clean (110) facet of W, inhibitor layer of 1-hexyne (bound by BuCCH → C6H9* + ½ H2), cell footprint 1.48 nm² / optB88-vdW//r²SCAN+rVV10 (remark: r2SCAN+rVV10 missed its lab check on layers' densities and losses; the full layer's count is a toss-up) / reaction energy per added molecule from 4.7 to 5.4 per nm² -2.49 eV / reaction energy per added molecule from 5.4 to 6.1 per nm² -1.95 eV
added Al atom in a-Ta3N5, charge state +3, averaged over cells / DFT-r2SCAN (remark: a learned potential made the glass) / Bader charge of aluminum (Al) at the beginning of the diffusion hop 2.51 e / total magnetization at the starting point of the migration path 0 μ_B / nearest-neighbor distance of Al in the initial state of migration 1.90 angstrom / network deformation energy of the glass in the initial configuration of the diffusion hop 3.66 eV
rutile TiO2 supercell (8 formula units) with 3 Te substituting for Ti, one quasi-random cell, stress-free, space group C2, the ideal rutile cell's axes a ≤ b, single domain at 0 K and fixed strain / DFT-PBEsol (remark: the same calculation in r2SCAN+rVV10 missed its lab check; the cell is polar, so this may be a frozen ferroelectric's response; undoped rutile TiO2 comes out much too soft) / lowest principal static dielectric constant 13.7 / middle eigenvalue of ε_static 76.8 / maximum principal static relative permittivity 92.9
SiMe4 adsorbed on Si(110), with one H on each top Si atom, coverage 0.80 per nm², intact / r²SCAN+rVV10 / closest nonbonded H···H contact between adsorbate and surface 2.38 angstrom
wurtzite-structure AlN with 16.7% of its cation sites occupied by Ga, zero external stress, random alloy modelled by one Al40Ga8N48 SQS / r²SCAN+rVV10 / static dielectric constant in the c-plane, strain-clamped 8.03 / static relative permittivity εr along c at constant strain 9.31
gas-phase dissociative ionization e⁻ + TaO(OMe)3 → Ta(OMe)3⁺ + O + 2 e⁻ / PBE0-D3(BJ)//ωB97X-D3(BJ) (remark: not checked against measurements) / thermochemical reaction threshold ΔE(0 K) 13.44 eV
MgF2(110), reaction Mg* + 2 F* + H2(g) → Mg vacancy + MgHF(g) + HF(g) at a top Mg atom (originally bonded to 5 F), 1.58 nm² cell / rev-vdW-DF2//r²SCAN+rVV10 (remark: r2SCAN+rVV10 missed its lab check on which materials etch) / overall energy of reaction per atom etched 7.02 eV
the reaction PH2* → PH* + H* on Al-terminated RuAl(100) / harmonic transition-state theory on rev-vdW-DF2 (remark: this method missed its lab check on barriers; the saddle has no imaginary mode on a rigid slab) / log10(kf/s⁻¹) at 200 °C 8.6 / log10(kf/s⁻¹) at 300 °C 9.3 / log10(kf/s⁻¹) at 400 °C 9.8 / log10(k_rev/s⁻¹) at 300 °C, per site at unit coverages 9.0
a-In–Ga–Zn–O with cation ratio In:Ga:Zn = 1:3:2, O atom (bonded to 1 In and 2 Ga; 3.53 Å from the defect) at an O vacancy (charge 0; the missing O was bonded to 1 In, 1 Ga and 1 Zn; nearest metals Ga at 1.4 Å, Zn at 1.6 Å, In at 2.4 Å, Ga at 3.1 Å and In at 3.4 Å) / LAK on r²SCAN geometries (remark: such values missed their lab check; a learned potential made the glass) / nuclear quadrupole coupling constant C_Q of ¹⁷O 4.55 MHz
rutile TiO2, interstitial nickel atom / DD-RSH-CAM (remark: a lower state may be missing; less sure for a partly filled d or f shell; this method missed its lab check) / trap level Et − Ev (+4/+3) 0.33 eV / trap depth Ec − Et (+4/+3) 3.76 eV / trap level Et − Ev (+3/+2) 1.06 eV / trap depth Ec − Et (+3/+2) 3.03 eV / trap level Et − Ev (+2/0) 3.65 eV / trap depth Ec − Et (+2/0) 0.44 eV
the gas-phase reaction Ni(dmap)2 + H2 → NiH(dmap) + Hdmap, dmap: 1-dimethylamino-2-propoxo / r²SCAN-D4//PBE0-D3(BJ) (remark: not checked against measurements; the saddle lies below the separated products; a ground state's spin is unsure; the products need a change of spin; oxidative addition wasn't searched) / enthalpy of activation at 298 K (one step, relative to separated reactants) 120.4 kJ mol⁻¹
the sublimation Cu4(hmds)4(s) → Cu4(hmds)4(g), molecular crystal, space group P2/c, 2 formula units per primitive cell / r²SCAN+rVV10//rev-vdW-DF2 (remark: the same calculation in rev-vdW-DF2 missed its lab check on differences between like compounds) / static-lattice sublimation energy 187.3 kJ mol⁻¹ / ΔH_sub(298 K) estimated as ΔE_static − 2RT 182.4 kJ mol⁻¹